Simulation summary

Q: What does PBEsol on r²SCAN geometries give for the recoil ejection of NH3 from the surface of AlN(0001) surface with NH2 on 75 % of the outermost Al atoms and NH3 on the remaining 25 % (NH3 launched as a whole along the outward normal, its N having 1 bond to surface Al and lying 0.61 Å below the outermost atom, 1.00 nm² surface cell, T = 0 K) (remark: not checked against measurements)?
A: The rigid separation energy of neutral NH3 from the surface (no atoms relaxed) is 2.43 eV.

Q: What does HSE06 hybrid DFT give for near-interfacial V_O defect with one H atom added, a-ZrO2 on a-SiO2 (z = 0.3 Å into amorphous ZrO2, with z = 0 at interface 1) (remark: one site in one model; this method missed its lab check)?
A: The isotropic 91Zr hyperfine splitting constant of the atom bearing the most spin density, in the 0 charge state is 75.2 MHz.

Q: What does r2SCAN meta-GGA give for the Sc_Ga–Li_i complex in GaN (q = +1) (remark: such values missed their lab check)?
A: The defect-induced change in the 1s binding energy of one nitrogen atom 0.1 Å from the center of the defect (initial-state model, relative to the perfect crystal) is 0.15 eV, the defect-induced change in the 1s binding energy of one nitrogen atom 3.1 Å from the center of the defect (initial-state model, relative to the perfect crystal) is 0.52 eV, the mean initial-state N 1s binding energy shift of 2 atoms at 3.2 Å from the defect centre, relative to the pristine crystal is 0.59 eV, the mean initial-state N 1s binding energy shift of 3 atoms at 3.3 Å from the defect centre, relative to the pristine crystal is -0.11 eV and the defect-induced change in the 1s binding energy of one nitrogen atom 4.4 Å from the center of the defect (initial-state model, relative to the perfect crystal) is 0.54 eV.

Q: What does ωB97M-V/SMD//B3LYP-D4 give for the aqueous cleavage of the Zn-O bond of Zn(OH)(H2O)2-OZn(OH)(H2O)2 (a cluster model of an oxide of In, Ga, Zn or Sn, such as IGZO or ITO) by HCl (3 further explicit waters, etchant at 1 mol/L, its parts already together, a path on which the metal first binds the new group) (remark: this method missed its lab check; includes the metal's uptake of water; the metal may hold too few waters; forms with a further bridge, which can be much lower, were left out)?
A: The ΔE_elec of the Zn–O bond-breaking transition state TS2 vs. separated reactants is -126.0 kJ mol⁻¹.

Q: What does r2SCAN meta-GGA give for N vacancy close to the Si(111)/Si3N4 interface (2.4 Å into the a-Si3N4 layer from interface 1, bonded to 3 Si, EF at EV(Si), reference: N2 molecules) (remark: one site in one model; the defect moves or rebonds away from this site; not checked against measurements)?
A: The E_f (q = -1) is 3.88 eV.

Task: estimate the LAK on r²SCAN geometries result for an O atom (bonded to 3 In and 1 Ga; 2.67 Å from the defect) at an O vacancy holding one H (charge -1; as H on metal; the missing O was bonded to 4 In; nearest metals In at 2.2 Å, In at 2.3 Å, In at 2.5 Å, In at 2.6 Å and Ga at 3.5 Å) in amorphous oxide with a metal composition of In:Ga:Zn = 3:1:1 (remark: such values missed their lab check; a learned potential made the glass; it may ionize in a larger cell; metals trap two of the electrons, and in HSE06 such forms are almost never as stable as charge +1; the sign means little, as η is near 1).
Answer: ¹⁷O NMR quadrupolar coupling parameter C_Q -3.20 MHz

Q: What does DD-RSH-CAM give for the Ca_Ga defect in GaSb?
A: The shortest Ca–Sb bond length, q = -1 is 2.93 Å and the Ca dopant offset from the lattice site at q = -1 is 2.25 Å.

Task: estimate the r²SCAN with half a core hole result for an O atom (of a hydroxyl; neighbours Ga at 1.90 Å (which has 4 O), Ga at 2.15 Å (6 O), In at 2.59 Å (5 O); H at 0.986 Å; 0.99 Å from the defect) at interstitial H (charge +1; as a hydroxyl; nearest metals Ga at 2.3 Å, Ga at 2.7 Å, In at 2.7 Å, Ga at 2.8 Å and Ga at 2.9 Å) in amorphous In-Ga mixed oxide with a molar In-to-Ga ratio of 1:2 (remark: such values missed their lab check; a learned potential made the glass; includes a lasting rearrangement of the glass).
Answer: O K-edge XAS onset shift vs. the same atom in the defect-free structure 1.71 eV and O K-edge absorption centroid shift relative to the same atom without the defect 1.54 eV

Q: What does r2SCAN meta-GGA give for an O atom (bonded to 1 In and 2 Ga; 2.68 Å from the defect) at interstitial H (charge -1; as H on metal; nearest metals Ga at 1.5 Å, In at 2.3 Å, Ga at 2.3 Å, Ga at 3.5 Å and Ga at 3.5 Å) in amorphous In-Ga oxide (In:Ga = 1:5) (remark: such values missed their lab check; a learned potential made the glass; usually not the lowest form at this charge; includes a lasting rearrangement of the glass)?
A: The ¹⁷O NMR quadrupolar coupling parameter C_Q is 4.58 MHz and the asymmetry ηQ of the quadrupole coupling tensor is 0.76.

Q: What does HSE06 on r²SCAN+rVV10 geometries give for a bilayer of GaSe-type GaInS2 (S-Ga-In-S from the bottom) on GaSe-type GaInS2 (S-In-Ga-S from the bottom) in AbbA BccB stacking (stacking sequence read from the bottom up, capital letters denote anions) (remark: not checked against measurements)?
A: The interlayer electrostatic potential difference (top minus bottom, averaged over each layer's atoms) is 4.1 mV.

Q: What does r²SCAN+rVV10 give for a shorted capacitor of wurtzite Al0.67Sc0.33N (0001) between Ti-ended TiN(111) electrodes (8 cation planes thick, ordered alloy with zigzag chains of the rarer cation, rock-salt TiN strained to fit the film, single domain, with Mg in place of all the outermost cations at its top interface, polarized toward the top interface, at the interface that the polarization points toward) (remark: not checked against measurements; the electrode is strained by up to 5.6%; an interface reacted; the film reconstructed here)?
A: The area-normalised count of contacts from film nitrogen to electrode titanium is 32.6 per nm², the smallest interatomic separation between film-side N and electrode-side Ti is 1.95 Å, the mean contact distance between the film's nitrogen and the electrode's titanium atoms is 2.00 Å, the area-normalised count of contacts from film magnesium to electrode titanium is 32.6 per nm², the smallest interatomic separation between film-side Mg and electrode-side Ti is 2.92 Å and the mean contact distance between the film's magnesium and the electrode's titanium atoms is 3.04 Å.

Q: What does transition-state theory on HSE06-D3(BJ)//r²SCAN+rVV10 with a CCSD(T) cluster correction give for the reaction O-Si(OEt)3* + NH2 → O-Si(OEt)2(OCHMe)* + NH3 (hydrogen abstraction by a radical; following O-H* + Si(OEt)4 → O-Si(OEt)3* + EtOH; the grafted Si is bonded to one O of the surface) on (101) face of α-cristobalite (SiO2) bearing 4.9 single silanols (≡Si–OH) per square nanometre (in-plane supercell area of 1.63 nm²) (remark: not checked against measurements; depends by tenths of an eV on whether the radical is hydrogen-bonded; depends on whether the radical takes a hydrogen bond)?
A: The log10(r/s⁻¹) per free site from the gas at 1 Torr and 100 °C is -1.3, the log10(r/s⁻¹) per free site from the gas at 1 Torr and 200 °C is -0.4, the log10(r/s⁻¹) per free site from the gas at 1 Torr and 300 °C is 0.2, the log10(r/s⁻¹) per free site from the gas at 1 Torr and 400 °C is 0.7 and the log10 k for the surface reaction of the adsorbed reactant (k in s⁻¹, 100 °C) is 5.3.

Task: estimate the HSE06 hybrid DFT result for a Si dangling bond (backed by two C and one N) with Sb in place of the Si near the interface of nitrided SiO2 on 4H-SiC(11-20) (0.7 Å into the 4H-SiC from interface 1) (remark: one site in one model).
Answer: net spin moment, q = -1 1 μ_B, nearest-neighbour distance of the Sb atom (Sb–N), q = -1 2.134 Å, IAO atomic charge of Sb for the defect in charge state -1 0.63 e and Hirshfeld spin population of the most spin-polarized atom, Sb, charge state -1 0.48 μ_B

Task: estimate the r2SCAN meta-GGA result for H_i in a-In-Sn-O (In:Sn = 5:1) (-1 charge, hydroxyl H on an O linked to In at 2.09, 2.11 Å, next O at 1.45 Å from H) (remark: a learned potential made the glass; this method's wavenumbers just missed their lab check).
Answer: harmonic O–H stretch wavenumber 2653 cm^-1, O–H bond length 1.015 Å and H Bader charge 0.63 e

Task: estimate the r²SCAN+rVV10 result for the ligand transfer F* + SnCl4 → Cl* + SnFCl3, which hands Cl to a top Hf atom (originally bonded to 5 F and 3 O) on HfO2(-111) (monoclinic, fluorinated surface, 18.3 F/nm²) (surface area of 1.31 nm² per cell) (remark: this method missed its lab check on barriers; a higher saddle may lie on the way; a lower path may exist; the saddle may be that of another motion; the starting site has a lower form; the surface is metastable, as it has a lower form).
Answer: E(TS) − E(adsorbed state) 0.77 eV, transition-state energy relative to the separated reactants 0.22 eV and reverse activation energy from the adsorbed products 0.73 eV

Task: estimate the r²SCAN molecular dynamics result for the recoil ejection of SiF from the surface of β-Si3N4(0001) with F and NH coverages of 6.0 and 6.0 nm⁻² (kick 50° from the outward normal at a random open azimuth to the group SiF as a whole, which has 3 Si-N bonds to the surface and whose Si lies 1.28 Å below the highest atom, 1.50 nm² cell at 0 K, one trajectory after a recoil of 27.73 eV).
Answer: vertical displacement of SiF at 89.52 fs 3.52 Å

Q: What does r2SCAN meta-GGA give for a freestanding 1.14-nm-thick (110)-oriented thin film of WSi2 in I4/mmm (thickness: 5 atomic layers, adsorbate: O (ordered, top side only), coverage: 5.6 atoms/nm²)?
A: The O height above the topmost atom of the film is 1.12 Å, the shortest O–Si adsorbate–substrate distance is 1.84 Å and the shortest O–W adsorbate–substrate distance is 2.12 Å.

Q: What does HISS give for an O vacancy with added N near the interface of amorphous La2O3 on amorphous HfO2 (0.5 Å into the amorphous HfO2 from interface 1) (remark: one site in one model; a metastable level in HSE06; the same calculation in HSE06 missed its lab check)?
A: The Fermi level above the amorphous La2O3 VBM at which charge states 0 and -1 have equal formation energy is 2.08 eV.

Q: What does rev-vdW-DF2 give for Zn_Ti defect at a depth of 1.3 Å in Si-terminated C49-TiSi2(021) (a < c < b axis convention, Zn leaves the site on relaxation) (remark: this method missed its lab check on pure metals; the real surface would probably be partly covered by its own adatoms)?
A: The formation energy of substitutional Zn on the Ti site (referenced to the elemental solids) is 2.38 eV.

Task: estimate the rev-vdW-DF2 result for the reaction CH3CH2OH* → CH3CHOH* + H* on Ru(0001) precovered with 0.6 cymene per nm² (1.59 nm² cell, cymene: p-cymene) (remark: not checked against measurements).
Answer: ΔEr (each adsorbed species calculated separately) -0.14 eV

Task: estimate the r2SCAN meta-GGA result for a Ga atom (neighbours O at 1.87, 1.87, 1.88 and 1.91 Å; nearest metal Ga at 3.06 Å; 4.56 Å from the defect) at an O vacancy holding one H (charge 0; as H on metal; the missing O was bonded to 2 Ga and 1 Zn; nearest metals Ga at 1.8 Å, Zn at 2.0 Å, Ga at 2.2 Å, Ga at 2.6 Å and Ga at 2.8 Å) in amorphous Ga-Zn mixed oxide with a molar Ga-to-Zn ratio of 5:1 (remark: not checked against measurements; a learned potential made the glass; it may ionize in a larger cell; this method's Ga and In couplings were 30 to 70% too small in two measured radicals; the isotropic part lacks core polarization; this form is never the stable one in HSE06).
Answer: isotropic component of the ⁶⁹Ga hyperfine coupling tensor 245 MHz, smallest-magnitude principal value of the ⁶⁹Ga hyperfine tensor 239 MHz, ⁶⁹Ga hyperfine coupling Ayy (intermediate-magnitude principal value) 240 MHz and ⁶⁹Ga hyperfine coupling Azz (largest-magnitude principal value) 255 MHz

Task: estimate the r²SCAN+rVV10 result for the reaction O-TiCl3* + H2O → O-TiCl2(OH)* + HCl (co-reactant's ligand exchange; following O-H* + TiCl4 → O-TiCl3* + HCl; the grafted Ti is bonded to one O and one OH of the surface) on hydroxylated anatase TiO2(001) with 4.7×10¹⁴ cm⁻² terminal OH groups (A = 1.28 nm² per surface cell) (remark: not checked against measurements).
Answer: best-site reaction energy including product desorption, from separated reactants to separated products (best of the sites found) -0.34 eV

Q: What does r²SCAN with HSE06 band edges give for the Ce_In defect in InAl3P4 in P-43m (alloy with an ordered atomic arrangement) (remark: less sure for a partly filled d or f shell; the host's gap may be too narrow; not checked against measurements)?
A: The (+1/0) level relative to the valence band maximum is 0.60 eV and the (+1/0) level's depth below the conduction band minimum is 1.80 eV.

Q: What does PW6B95-D3(BJ)//ωB97X-D3(BJ) give for the gas-phase ligand exchange SnCl2 + Si(CH3)3(N(CH3)2) → Sn(N(CH3)2)Cl + SiCl(CH3)3 (remark: not checked against measurements)?
A: The enthalpy of activation at 298 K (singlet pathway, from separated reactants) is 49.5 kJ mol⁻¹.